Simulation summary

gas-phase reaction NbF5(AsH3) → NbF5 + AsH3 | a collision-limit estimate on ωB97M-V//PBE0-D3(BJ) (remark: not checked against measurements; at the collision or kT/h limit) | upper bound on log10(k∞/s⁻¹) at 200 °C 13.0
Ge(100)-(2×1), with one Cl on each dimer atom, etch step (*Ge)2(*GeCl)GeCl + HF(g) → (*Ge)2(*GeCl)GeF + HCl(g) (HF replacing Cl), 1.28 nm² cell | transition-state theory on rev-vdW-DF2//r²SCAN+rVV10 (remark: r2SCAN+rVV10 missed its lab check on barriers) | common logarithm of the rate in s⁻¹ per empty site for crossing the barrier from the gas at 1 Torr and 25 °C -7.8 | common logarithm of the rate in s⁻¹ per empty site for crossing the barrier from the gas at 1 Torr and 250 °C -3.3 | common logarithm of the rate in s⁻¹ per empty site for crossing the barrier from the gas at 1 Torr and 600 °C -0.8 | log10 of the rate constant in s⁻¹ for reaction from the adsorbed state at 25 °C -1.9 | log10 of the rate constant in s⁻¹ for reaction from the adsorbed state at 250 °C 4.4